First-principles data

Crystal & Case & Theory & Remark & Result \\
\hline
clean (0001) facet of Ru & reaction [C6H6N]* + Ru(PhEt)(Et-chd) → [C6H6N]Ru(PhEt)* + Et-chd (Ru(PhEt)(Et-chd) = (1-ethyl-1,4-cyclohexadiene)(ethylbenzene)ruthenium) at a full inhibitor layer of aniline (bound by aniline → C6H6N* + ½ H2; 1.9 per nm²), less one molecule per cell,, surface cell area 1.57 nm², p = 10 Pa & transition-state theory on r²SCAN+rVV10 & not checked against measurements; from a constrained structure, not a true saddle; with estimated vibrations & base-10 logarithm of the Arrhenius A factor for reaction from the adsorbed precursor state in s⁻¹ at 250 °C 13.1; log10[k(250 °C)/s⁻¹] for the adsorbed precursor state reacting -21.4 \\
pristine NiAl(110) & surface Al atom (bonded to 6 Ni and 2 Al, and to N of the adsorbate; 0.2 Å above the adsorbate-free surface's top heavy atom; one of 2 alike) beside reacted SiH(NMe2)3 (split into C6H18N3Si (on Al and Ni) and H (on Ni)), surface coverage 1.08 nm⁻² & r²SCAN ΔSCF on r²SCAN+rVV10 geometries & its lab check passed, but had no case like this; other products may be lower & E$_B$(Al 2p3/2) − E$_B$(substrate Al 2p3/2) 0.43 eV; initial-state component of the Al 2p3/2 binding energy shift with respect to the substrate line 0.53 eV; relaxation contribution to the Al 2p3/2 chemical shift with respect to the substrate peak -0.10 eV \\
H interstitial in an amorphous In-Ga mixed oxide (In:Ga = 1:1 by moles of metal) & model 6 (180 atoms/cell) & DFT-r2SCAN & a learned potential made the glass; not checked against measurements & average relative energy across all O sites, with the most stable configuration found as zero, charge +1 0.85 eV; SD of the energy over all O sites, q = +1 0.36 eV \\
O vacancy with added N near the amorphous HfO$_2$/amorphous In$_3$GaZn$_2$O$_8$ interface & z = 6.4 Å into amorphous In$_3$GaZn$_2$O$_8$, with z = 0 at interface 1 & DFT-r2SCAN & one site in one model; includes a wider rearrangement of the stack; not checked against measurements & energy gain on capture of a free N atom (positive if bound) without change of the charge state +1 2.86 eV \\
low-density non-crystalline InGaZnO$_4$ (mass density 5.53 g/cm³) & Zn atom (neighbours O at 1.93, 1.95 and 1.98 Å; H at 1.70 Å; nearest metal Ga at 3.07 Å; 1.7 Å from the defect) at an O vacancy holding two H (charge 0; as two H on metals; the missing O was bonded to 2 In and 1 Zn; nearest metals In at 2.0 Å, Zn at 2.1 Å, In at 2.1 Å, Zn at 3.6 Å and Zn at 3.6 Å) & DFT-r2SCAN & not checked against measurements; a learned potential made the glass; with the core hole its sign may differ & ΔE$_B$(Zn 1s, initial state) with respect to the pristine-film Zn average 0.38 eV; initial-state Zn 1s core-level binding energy shift relative to the same atom in the defect-free structure 0.70 eV \\
organosilicate glass (SiCOH) with CH3/Si = 1/3 (Si$_{30}$C$_{10}$O$_{55}$H$_{30}$ model) & one Cl2 molecule, transition state at a single cell's bottleneck: centre to nearest atom of the empty glass 1.52 Å, shortest guest–glass separation Cl···H 2.46 Å & r²SCAN+rVV10 & the glass is a bond-switching model; a lower path may be missing & sum of the net Bader charges of the molecule's atoms 0.01 e; bond length r of the molecule 1.977 Å; max. atomic displ. (host atoms) 2.41 Å; E$_{strain}$ (glass) 0.64 eV \\
SiI$_3$CH$_2$CHCH$_2$ adsorbed on RhSi(011) (MnP type, b < a < c setting) with Si termination & - & detailed balance with unit sticking on r²SCAN+rVV10//rev-vdW-DF2 & the same calculation in rev-vdW-DF2 missed its lab check on binding energies & log10 k$_{des}$(200 °C) in s⁻¹ 3.0; log10 k$_{des}$(300 °C) in s⁻¹ 6.0; log10 k$_{des}$(400 °C) in s⁻¹ 8.0 \\
bare AlN(10-10) & band of the rock of CH3 bonded to N (the 4th highest in wavenumber of 4 such; one mode per cell) at the reacting site after the step SiMe3(NMe2) → SiMe3* + NMe2*, 0.9 nm² cell & r²SCAN+rVV10 & the product may have lower forms & harmonic frequency ω 1064 cm⁻¹; harmonic freq. (deuterated, H → D) 820 cm⁻¹ \\